DFT results

K$_2$LiFeCl$_6$ (Fm-3m) by r2SCAN+U → nearest neighbours (Fe–Cl) 2.39 Å, nearest neighbours (Li–Cl) 2.53 Å, nearest neighbours (K–Cl) 3.48 Å
Zr2Cu3Zn4 (Fmmm) by r2SCAN meta-GGA → nearest neighbours (Cu–Cu) 2.46 Å, nearest neighbours (Cu–Zn) 2.58 Å, nearest neighbours (Zr–Zn) 2.88 Å
Na$_3$Np$_3$HfS$_8$ (R-3m) by r2SCAN meta-GGA → nearest neighbours (Hf–S) 2.58 Å, nearest neighbours (Np–S) 2.79 Å, nearest neighbours (Na–S) 2.91 Å
LaCoSn (C2/m) by r2SCAN meta-GGA → nearest neighbours (La–Co) 2.39 Å, nearest neighbours (Co–Sn) 2.60 Å
CsLaPo$_2$ (R-3m) by r2SCAN+rVV10 → nearest neighbours (La–Po) 3.32 Å, nearest neighbours (Cs–Po) 3.87 Å
KLuTe$_2$ (R-3m) by r2SCAN+rVV10 → nearest neighbours (Lu–Te) 3.04 Å, nearest neighbours (K–Te) 3.47 Å
LaMgPd2Zn (I-4m2) by r2SCAN meta-GGA → nearest neighbours (Mg–Pd) 2.64 Å, nearest neighbours (Pd–Zn) 2.64 Å, nearest neighbours (La–Pd) 3.19 Å
Zn6Sb (P4/mmm) by r2SCAN meta-GGA → nearest neighbours (Zn–Zn) 2.69 Å, nearest neighbours (Zn–Sb) 2.83 Å
CaSc5Al3 (P63/mcm) by r2SCAN meta-GGA → nearest neighbours (Sc–Al) 2.79 Å, nearest neighbours (Ca–Ca) 3.14 Å, nearest neighbours (Sc–Sc) 3.14 Å
Ti$_2$PtAl (P4/mmm) by r2SCAN meta-GGA → nearest neighbours (Pt–Al) 2.75 Å, nearest neighbours (Ti–Ti) 2.75 Å
Rb3K4LiI8 (R-3m) by r2SCAN+rVV10 → nearest neighbours (Li–I) 3.32 Å, nearest neighbours (K–I) 3.45 Å, nearest neighbours (Rb–I) 3.57 Å
MgVAs$_2$O$_7$ (P2$_1$/c) by r2SCAN+U → nearest neighbours (V–O) 1.63 Å, nearest neighbours (As–O) 1.68 Å, nearest neighbours (Mg–O) 2.01 Å
GdPtAl (Pnma) by r2SCAN meta-GGA → nearest neighbours (Pt–Al) 2.60 Å, nearest neighbours (Gd–Pt) 2.87 Å
Pt$_7$BiSb$_2$ (I4/mmm) by r2SCAN meta-GGA → nearest neighbours (Pt–Sb) 2.67 Å, nearest neighbours (Pt–Bi) 2.81 Å
cubic copper oxyselenite by r2SCAN+U → nearest neighbours (Se–O) 1.71 Å, nearest neighbours (Cu–O) 1.91 Å
Ca$_2$CuO$_2$I (R-3m) by r2SCAN meta-GGA → nearest neighbours (Cu–O) 1.80 Å, nearest neighbours (Ca–O) 2.30 Å, nearest neighbours (Ca–I) 3.30 Å
monoclinic Sr$_2$CaWO$_6$ by r2SCAN meta-GGA → nearest neighbours (W–O) 1.93 Å, nearest neighbours (Ca–O) 2.29 Å, nearest neighbours (Sr–O) 2.50 Å
Ag$_3$Zn$_7$Al$_2$ (P2/m) by r2SCAN meta-GGA → nearest neighbours (Zn–Zn) 2.51 Å, nearest neighbours (Zn–Al) 2.60 Å, nearest neighbours (Ag–Zn) 2.61 Å, nearest neighbours (Ag–Ag) 2.75 Å
FeCo$_7$ (Immm) by r2SCAN meta-GGA → nearest neighbours (Co–Co) 2.41 Å, nearest neighbours (Fe–Co) 2.43 Å
ordered Ba$_3$Sb$_{1.5}$As$_{0.5}$ (P2$_1$/c) by r2SCAN+rVV10 → nearest neighbours (Ba–As) 3.19 Å, nearest neighbours (Ba–Sb) 3.36 Å
RbCaCrCl$_6$ (P-31c) by r2SCAN+U+rVV10 → nearest neighbours (Cr–Cl) 2.37 Å, nearest neighbours (Ca–Cl) 2.72 Å, nearest neighbours (Rb–Cl) 3.23 Å
Mo$_3$MnAl$_2$C$_2$ (P3m1) by r2SCAN meta-GGA → nearest neighbours (Mn–C) 2.00 Å, nearest neighbours (Mo–C) 2.11 Å, nearest neighbours (Mn–Al) 2.70 Å, nearest neighbours (Mo–Al) 2.74 Å
Rb$_2$VI$_4$Cl$_2$ (C2/m) by r2SCAN+U+rVV10 → nearest neighbours (V–Cl) 2.24 Å, nearest neighbours (V–I) 2.77 Å, nearest neighbours (Rb–Cl) 3.52 Å
Ni$_2$RuZnC (P4/mmm) by r2SCAN meta-GGA → nearest neighbours (Ni–C) 1.88 Å, nearest neighbours (Ru–C) 1.98 Å, nearest neighbours (Ru–Zn) 2.66 Å